Computed values

HSE06 gives Sr3NiFe2O9 in P-3m1 a largest magnitude of the magnetisation integrated over one Fe-centred atomic sphere of 3.21 μB and a largest magnitude of the magnetisation integrated over one Ni-centred atomic sphere of 1.29 μB. r2SCAN+rVV10 predicts that triclinic C28H16Cd2N4O8 in P-1 has a conduction-band effective mass of 4.20 m_e. r2SCAN predicts that tetragonal RhSb2O6 in P4_2/mnm has a shear modulus of 81.7 GPa, an E-modulus of 216 GPa, a Poisson's coefficient ν of 0.32, a density of 6.87 g cm⁻³, a bulk modulus B of 199 GPa and a universal anisotropy of 1.8. r2SCAN gives orthorhombic ordered Ba0.5Ca0.5Ga in Cmcm an average interband ε₂ between 800 and 2500 nm of 21. r2SCAN gives cubic Ba2Ge in Fm-3m a DOS effective mass m_d* of the conduction band of 2.1 m_e, an effective conduction band density of states (300 K) of 7.8e+19 per cm³, a splitting between the lowest and second-lowest conduction bands of 1.10 eV, an effective mass (holes) of 0.84 m_e, a valence-band density-of-states effective mass of 2.5 m_e and a valence band effective density of states N_v at 300 K of 1e+20 per cm³. r2SCAN predicts that tetragonal AlCo5Sc2B2 in P4/mbm has a density of states at the Fermi level of 0.23 per eV per atom. r2SCAN predicts that trigonal Al2Cr3TiC2 in P3m1 has a V_zz at the Ti nucleus of 3.47 ×10²¹ V/m², an EFG asymmetry parameter η at the Ti site of 0.08, a Ti NQCC (absolute value) of 20.8 MHz and a highest NQR transition frequency for Ti of 4.44 MHz. r2SCAN gives CaZrO3 in Cmcm a density of 4.55 g cm⁻³. As measured, CaZrO3 (perovskite type, Pnma) has a density of 4.621 g/cm³ (X-ray cell volume). r2SCAN gives AgAuBr2F3 in P-1 a shortest Au–F bond length of 1.94 angstrom, a shortest Ag–F bond length of 2.10 angstrom and a shortest Au–Br bond length of 2.44 angstrom. r2SCAN+rVV10 shifted to the HSE06 gap gives Cs3Tl2I3Br2 in I4/mmm a direct-transition absorption onset at α = 1 × 10⁴ cm⁻¹ of 4.17 eV, a calculated absorption onset energy minus bandgap of 0.49 eV, a direct-transition absorption onset at α = 10 × 10⁴ cm⁻¹ of 4.45 eV, an absorption coefficient at 589 nm from direct transitions of 0.00 per μm and a theoretical maximum power conversion efficiency of a 0.5 μm thick solar cell from direct absorption of 0.0 %. r2SCAN with spin–orbit coupling gives rhombohedral PdCdF6 in R-3 a spin-orbit-induced spin splitting in the valence band of 0.00 meV, a valence-band spin-splitting constant of 0.00 eV Å, a spin-splitting energy ΔE (CB) of 0.00 meV and a spin-splitting coefficient α_CB of 0.00 eV Å. r2SCAN+rVV10 gives triclinic C4H14B5NO11 in P-1 a mean Bader atomic volume of carbon of 7.7 Å3, a mean Bader atomic volume of hydrogen of 4.4 Å3, a mean Bader atomic volume of boron of 1.5 Å3, a mean Bader atomic volume of oxygen of 16.4 Å3 and a mean Bader atomic volume of nitrogen of 10.6 Å3. r2SCAN gives Rb5EuMo4O16 in P2/m a net magnetic moment μ of 0.23 μB/atom. r2SCAN gives rhombohedral Ir4Ti3Mg in R-3m an average interband ε₂ between 800 and 2500 nm of 28. r2SCAN predicts that NbFeRh2 in P4/mmm has a volume magnetization μ_0M of 0.54 T and a spin polarisation at the Fermi level of -70 %. r2SCAN+rVV10 predicts that orthorhombic C5H5CuN3O5 in Pnma has a ratio of bulk modulus to shear modulus of 3.08, a longitudinal speed of sound of 4.69 km/s, a S-wave velocity V_S of 2.23 km/s, an average sound velocity of 2.51 km/s, a Debye temp. of 348 K and a glass limit of κ_lat of 1.1 W m-1 K-1. r2SCAN gives tetragonal Rh4Ni4Co in I4/mmm a number of electrons in occupied 3d states per Co atom of 7.6, a barycentre of the filled part of the Co 3d band referenced to the Fermi energy of -3.05 eV, a number of electrons in occupied 3d states per Ni atom of 8.7, a barycentre of the filled part of the Ni 3d band referenced to the Fermi energy of -2.12 eV, a number of electrons in occupied 4d states per Rh atom of 8.3 and a barycentre of the filled part of the Rh 4d band referenced to the Fermi energy of -2.95 eV. r2SCAN+U gives BaNiTeO6 in P312 a splitting of the top two valence bands of 0.09 eV. r2SCAN+rVV10 predicts that monoclinic BeCsI3 in C2/m has a formation enthalpy of -1.15 eV/atom. r2SCAN+rVV10 predicts that monoclinic Ba6P2SBr2 in C2/m has a mean Bader atomic volume of barium of 33.5 Å3, a mean Bader atomic volume of phosphorus of 43.3 Å3, a mean Bader atomic volume of sulfur of 37.9 Å3 and a mean Bader atomic volume of bromine of 42.2 Å3. HSE06 gives CaFeO3 in Imma a calculated band gap of 0.00 eV. r2SCAN gives monoclinic Ga4Ag5Ba2 in C2/m a reflectivity for light of wavelength 450 nm of 56 %, a reflectivity for light of wavelength 550 nm of 59 %, a reflectivity for light of wavelength 633 nm of 55 % and a reflectivity for light of wavelength 650 nm of 55 %. r2SCAN+rVV10 predicts that triclinic C15H15N3S in P-1 has an atomic volume of 9.4 Å^3/atom. r2SCAN+rVV10 shifted to the HSE06 gap gives orthorhombic TaRb5S4F2 in Amm2 a refractive index along the a axis at 589 nm of 1.86, a refractive index along the b axis at 589 nm of 1.85 and an index of refraction for c-polarized light (589 nm) of 1.86.